First-principles data

1. HfTi2Rh5 in Pbam: r2SCAN meta-GGA electron occupation of the 5d subshell per hafnium atom 2.9, occupied Hf 5d band center relative to the Fermi level -3.29 eV, electron occupation of the 3d subshell per titanium atom 2.7, occupied Ti 3d band center relative to the Fermi level -2.60 eV, electron occupation of the 4d subshell per rhodium atom 8.3, occupied Rh 4d band center relative to the Fermi level -2.93 eV
2. Ba3SrCo4O12 in Pmm2, No. 25: r2SCAN+U electron occupation of the 5p subshell per barium atom 5.9, VBM-referenced center of mass of the occupied Ba 5p partial DOS -10.76 eV, electron occupation of the 3d subshell per cobalt atom 6.9, VBM-referenced center of mass of the occupied Co 3d partial DOS -3.69 eV, electron occupation of the 2p subshell per oxygen atom 5.0, VBM-referenced center of mass of the occupied O 2p partial DOS -2.57 eV
3. Si2C3H6Cl4 in P-1, No. 2: r2SCAN+rVV10 electron occupation of the 3p subshell per silicon atom 1.9, electron occupation of the 2p subshell per carbon atom 3.6, VBM-referenced center of mass of the occupied C 2p partial DOS -3.62 eV, electron occupation of the 1s subshell per hydrogen atom 0.7, VBM-referenced center of mass of the occupied H 1s partial DOS -5.24 eV, electron occupation of the 3p subshell per chlorine atom 5.4
4. InAsS4 in I-4: r2SCAN+rVV10 electron occupation of the 3p subshell per sulfur atom 4.5, VBM-referenced center of mass of the occupied S 3p partial DOS -2.07 eV
5. Cs3NpSn2Te6 in C2/m, No. 12: r2SCAN+rVV10 electron occupation of the 5p subshell per cesium atom 6.0, occupied Cs 5p band center relative to the Fermi level -9.12 eV, electron occupation of the 6d subshell per neptunium atom 2.4, electron occupation of the 5f subshell per neptunium atom 4.0, occupied Np 5f band center relative to the Fermi level -1.21 eV, electron occupation of the 5s subshell per tin atom 1.8
6. La2NF2 in P-3m1: r2SCAN+rVV10 electron occupation of the 2p subshell per fluorine atom 5.4, occupied F 2p band center relative to the Fermi level -7.77 eV
7. Sr3CoRuO6 in C2/c, No. 15: r2SCAN+U electron occupation of the 3d subshell per cobalt atom 7.2, VBM-referenced center of mass of the occupied Co 3d partial DOS -4.00 eV, electron occupation of the 4d subshell per ruthenium atom 5.9, VBM-referenced center of mass of the occupied Ru 4d partial DOS -3.69 eV, electron occupation of the 2p subshell per oxygen atom 5.2, VBM-referenced center of mass of the occupied O 2p partial DOS -3.56 eV
8. C12H6Cl4 in C2/c, No. 15: r2SCAN+rVV10 electron occupation of the 2p subshell per carbon atom 3.0, electron occupation of the 1s subshell per hydrogen atom 0.7, VBM-referenced center of mass of the occupied H 1s partial DOS -5.98 eV, electron occupation of the 3p subshell per chlorine atom 5.1, VBM-referenced center of mass of the occupied Cl 3p partial DOS -3.28 eV
9. Rb2ThPuSe4 in P2/m, No. 10: r2SCAN+rVV10 electron occupation of the 5f subshell per plutonium atom 5.6, occupied Pu 5f band center relative to the Fermi level -0.69 eV, electron occupation of the 4p subshell per selenium atom 4.7, occupied Se 4p band center relative to the Fermi level -3.83 eV
10. ScCoPdIn in F-43m, No. 216: r2SCAN meta-GGA electron occupation of the 3d subshell per scandium atom 1.9, occupied Sc 3d band center relative to the Fermi level -2.17 eV, electron occupation of the 3d subshell per cobalt atom 7.8, occupied Co 3d band center relative to the Fermi level -2.06 eV, electron occupation of the 4d subshell per palladium atom 9.3, occupied Pd 4d band center relative to the Fermi level -3.56 eV
11. Ir2Cu2Zn5 in P-1, No. 2: r2SCAN meta-GGA electron occupation of the 5d subshell per iridium atom 8.6, occupied Ir 5d band center relative to the Fermi level -2.54 eV, electron occupation of the 3d subshell per copper atom 9.8, occupied Cu 3d band center relative to the Fermi level -3.03 eV, electron occupation of the 3d subshell per zinc atom 10, occupied Zn 3d band center relative to the Fermi level -7.45 eV
12. NiV2Se4S2 in C2/m, No. 12: r2SCAN+rVV10 electron occupation of the 3d subshell per nickel atom 8.7, occupied Ni 3d band center relative to the Fermi level -2.13 eV, electron occupation of the 3d subshell per vanadium atom 3.8, occupied V 3d band center relative to the Fermi level -2.50 eV, electron occupation of the 4p subshell per selenium atom 4.3, occupied Se 4p band center relative to the Fermi level -3.35 eV